{"formula": "half-Heusler LiMgSb", "xc": "r2SCAN", "κL along a at 300 K (BTE, r2SCAN) [W m-1 K-1]": 10.70, "b-axis lattice thermal conductivity at 300 K from the Boltzmann transport equation with r2SCAN [W m-1 K-1]": 10.70, "c-axis lattice thermal conductivity at 300 K from the Boltzmann transport equation with r2SCAN [W m-1 K-1]": 10.70, "κ-weighted median phonon MFP (r2SCAN, BTE, 300 K) [nm]": 117.9, "mean κ_lat at 300 K with no phonon–isotope scattering (r2SCAN phonon BTE) [W m-1 K-1]": 10.86, "four-phonon (4ph) share of scattering among the phonons responsible for heat transport at 300 K from the Peierls–Boltzmann equation in r2SCAN [%]": 8.6}